First-principles data

Within DFT (PBEsol), BaO₆SrTi₂ (space group Cm) (-1% biaxial strain in the (001) plane) is found to have a maximum first-shell bond length around strontium of 2.819 angstrom and an out-of-plane strain normal to (001) of 1.365 %.
Within DFT (PBE), half-Heusler NiSiTi (+1.6% uniaxial strain along [111]) is found to have a computed Eg of 0.68 eV.
Within Stillinger-Weber (force field), ordered ZnSe₀.₅Te₀.₅ (space group Cm) is found to have a relative energy vs. P3m1 ordering of -5.169 meV atom⁻¹.
Within vdW-DF-cx, ordered Hf₀.₅Ti₀.₅Si (space group Cmmm) is found to have a DOS near EF (about ±0.2 eV) of 0.498 states/eV per atom.
Within MACE-MPA-0 (machine-learned potential), AsPPbZn (space group P3m1) is found to have a GH of 13.69 GPa, an E_Hill of 35.50 GPa, a single-crystal elastic constant C11 of 89.23 GPa, a single-crystal elastic constant C12 of 37.77 GPa, a single-crystal elastic constant C13 of 13.41 GPa and a single-crystal elastic constant C33 of 22.93 GPa.
HfO₄Si (space group Fmmm) (+2.4% biaxial strain in the (100) plane, other dimensions held) was studied in DFT (PBEsol) (remark: doubtful), where its directionally averaged hole effective mass (harmonic mean) equals 1.753 mₑ and its strain energy per atom equals 16.33 meV atom⁻¹.
As measured, Fe2MnO4 (Fd-3m) has an ordered moment of 4.6 μB (spinel, for Mn, 4.2 K, tetrahedral A site, neutron diffraction). Within r2SCAN meta-GGA, spinel Fe₂MnO₄ is found to have a largest atomic spin magnetic moment of 4.290 μ_B.
ordered Ga₀.₅Al₀.₅N (space group P3m1) (+0.5% biaxial strain in the (0001) plane) was studied in DFT (PBEsol), where its average volume per atom equals 11.0 A^3/atom.
Bi₂Y (space group Cmce) (+3.6% shear strain between [001] and [100]) was studied in rSCAN, where its DOS near EF (about ±0.4 eV) equals 0.385 states/eV per atom.
SnCuO2 (space group P4mm) was studied in r2SCAN meta-GGA, where its mean magnitude of the group velocity on the Fermi surface equals 4.197 10⁵ m/s.
Within r2SCAN meta-GGA, Hf₂O₈SiSn (space group I4̄m2) (+2% biaxial strain in the (001) plane, other dimensions held) is found to have a computed direct gap Eg,dir of 3.946 eV.
Within DFT (PBE), a sheet of OPb (-2% biaxial strain in its plane) is found to have an average nearest-neighbor distance ⟨dNN⟩ of 2.333 angstrom, an out-of-plane distance between the outermost atoms of 2.457 angstrom, a min. O–1NN distance of 2.333 angstrom and a maximum first-shell bond length around oxygen of 2.333 angstrom.
CdF₃Rb (space group Pm3̄m) was studied in GW (G₀W₀@PBE), where its computed Eg equals 5.96 eV.
Fe₂MnNi₉ (space group P3̄m1) (+3% biaxial strain in the (0001) plane, other dimensions held) was studied in DFT (PBEsol), where its net magnetization equals 1.22 μB per atom.
SnSiO4 (space group Pmma) was studied in LAK (remark: doubtful: it includes the strain energy of another functional's geometry), where its ΔHf equals -2.21 eV per atom.
pyrite-type MgTe₂ (space group Pa3̄) (+3% biaxial strain in the (111) plane) was studied in DFT (PBEsol) (remark: without LO-TO splitting), where its highest optical phonon frequency at Γ equals 216 1/cm.
COScTa (space group P6̄m2) was studied in DFT (PBE), where its DOS near EF (about ±0.2 eV) equals 0.143 states/eV per atom.
ilmenite-type MgO₃Si (-3% biaxial strain in the (0001) plane) was studied in DFT (PBE), where its strain energy per atom equals 28.37 meV atom⁻¹ and its avg. in-plane stress (+ = tension) equals -17.51 GPa.
Within SevenNet-l3i5+D3(BJ) (machine-learned potential), Ba₃HfO₉Ti₂ (space group Amm2) (+2.4% uniaxial strain along [001]) is found to have a strain energy per atom of 4.165 meV atom⁻¹ and a uniaxial stress (+ tensile, − compressive) of 3.953 GPa.
Within r2SCAN meta-GGA, As₂CoFe (space group Pmn2₁) (+2.4% biaxial strain in the (001) plane) (remark: doubtful) is found to have a DOS near EF (about ±0.2 eV) of 0.326 states/eV per atom.
O₄ScTa (space group P4̄m2) (at 5 GPa) was studied in DFT (PBEsol), where its average volume per atom equals 10.2 A^3/atom.
Within PET-OMat-S+D3(BJ) (machine-learned potential), CuGa₅Se₈ (space group P4̄2m) is found to have an average volume per atom of 23.4 A^3/atom.
Within DFT (PBE), In8TeSeS6 (space group Cm) is found to have an average volume per atom of 27.8 A^3/atom.
NbReSSe₃ (space group P3m1) was studied in DFT-LDA (remark: doubtful: it includes the strain energy of another functional's geometry), where its ΔHf equals -0.60 eV per atom.